Simulation summary

Crystal, Space group, System, Functional, Remark, Result
ordered Cd0.2Hg0.4Zn0.4S, #160, on the lattice of CdHg2Zn2Se5, r²SCAN, -, average distance from each atom to its closest neighbor 2.531 Å; average of the 4 shortest interatomic distances from the S site 2.589 Å
Ruddlesden–Popper Sr3Ti2O7, -, "+1.5% biaxial strain in the (100) plane, other dimensions held", HSE06, -, average distance from each atom to its closest neighbor 2.130 Å; distance from strontium to the closest atom in its first coordination shell 2.566 Å; longest Sr bond length in the first coordination shell 2.797 Å
Sc3Ag2In, #123, on the lattice of Sc3Zn2In, PBEsol, -, average distance from each atom to its closest neighbor 2.899 Å; average of the 14 shortest interatomic distances from the Ag site 3.090 Å
H4FeO2Cl2, C2/m, "+3% uniaxial strain along [001], other dimensions held", r²SCAN, "doubtful: the cells may be in different spin or electronic states, so their differences needn't come from the stated change", average distance from each atom to its closest neighbor 1.385 Å; distance from iron to the closest atom in its first coordination shell 2.062 Å; longest Fe bond length in the first coordination shell 2.062 Å
scheelite-type PWO, #88, "+1% uniaxial strain along [001], other dimensions held", HSE06, -, average distance from each atom to its closest neighbor 1.931 Å; distance from oxygen to the closest atom in its first coordination shell 1.787 Å; longest O bond length in the first coordination shell 1.787 Å
WPO4, #63, at 15 GPa, r²SCAN, -, average distance from each atom to its closest neighbor 1.608 Å
TiGa3, Pm-3m, on the lattice of TiAl3, r²SCAN, -, average distance from each atom to its closest neighbor 2.797 Å; average of the 12 shortest interatomic distances from the Ga site 2.797 Å
Mg2NiAl, P63/mmc, "+1.5% uniaxial strain along [1-100], other dimensions held", r²SCAN, -, average distance from each atom to its closest neighbor 2.644 Å; distance from nickel to the closest atom in its first coordination shell 2.460 Å; longest Ni bond length in the first coordination shell 2.487 Å
ordered Sn0.5Si0.5SSe, -, sheet, PBEsol, -, average distance from each atom to its closest neighbor 2.417 Å; height difference Δz between the highest and lowest atoms 3.025 Å; lattice constant a 3.564 Å; length of lattice vector b 6.154 Å; average of the 6 shortest interatomic distances from the Si site 2.438 Å
GaBiSe2Te, #156, "+1.6% biaxial strain in the (0001) plane, other dimensions held", r2SCAN+D3(BJ), -, average distance from each atom to its closest neighbor 2.800 Å; distance from gallium to the closest atom in its first coordination shell 2.600 Å; longest Ga bond length in the first coordination shell 2.835 Å
MgHf2B6, #191, on the lattice of MgTi2B6, r²SCAN, -, average distance from each atom to its closest neighbor 1.970 Å; average of the 12 shortest interatomic distances from the Hf site 2.407 Å
C5H8Se3, #15, on the lattice of C5H8Te3, HSE06+D3, -, average distance from each atom to its closest neighbor 1.276 Å; average first-shell bond length around the Se site 1.891 Å
Mg2PdO3, #71, +2.25% shear strain between [100] and [010], r²SCAN, -, average distance from each atom to its closest neighbor 2.087 Å; distance from oxygen to the closest atom in its first coordination shell 2.056 Å; longest O bond length in the first coordination shell 2.282 Å
CeNi2In, #225, on the lattice of CeAu2In, PBEsol, -, average distance from each atom to its closest neighbor 3.032 Å; average of the 8 shortest interatomic distances from the Ni site 3.032 Å
LuPb, #141, on the lattice of UPb, PBEsol, -, average distance from each atom to its closest neighbor 3.184 Å; average of the 12 shortest interatomic distances from the Lu site 3.311 Å
CoRhNi10, #139, +2.25% shear strain between [001] and [110], r²SCAN, -, average distance from each atom to its closest neighbor 2.448 Å; distance from cobalt to the closest atom in its first coordination shell 2.484 Å; longest Co bond length in the first coordination shell 2.566 Å
Sb5BP6, #12, on the lattice of In5BP6, PBEsol, -, average distance from each atom to its closest neighbor 2.439 Å; average first-shell bond length around the Sb site 2.745 Å
W2Fe3Si, #194, spins 120° order, PBEsol, -, average distance from each atom to its closest neighbor 2.442 Å
Pt2GaS3, Cm, on the lattice of Ni2GaS3, r²SCAN, -, average distance from each atom to its closest neighbor 2.211 Å; average of the 4 shortest interatomic distances from the Pt site 2.290 Å
Rb4AgH5, R-3m, on the lattice of Rb4KH5, HSE06, -, average distance from each atom to its closest neighbor 2.942 Å; average of the 6 shortest interatomic distances from the Ag site 2.642 Å
Ta3Bi4, I4/mmm, on the lattice of Ta3Sb4, r²SCAN, -, average distance from each atom to its closest neighbor 2.905 Å; average of the 14 shortest interatomic distances from the Bi site 3.240 Å
KInBr3, #146, on the lattice of KInCl3, HSE06, -, average distance from each atom to its closest neighbor 2.786 Å; average first-shell bond length around the Br site 2.661 Å
HfPd, Pmma, on the lattice of TiPd, r²SCAN, -, average distance from each atom to its closest neighbor 2.728 Å; average of the 12 shortest interatomic distances from the Hf site 2.812 Å
Hf5Pt3, #115, on the lattice of Ti5Pt3, r²SCAN, -, average distance from each atom to its closest neighbor 2.559 Å; average first-shell bond length around the Hf site 2.564 Å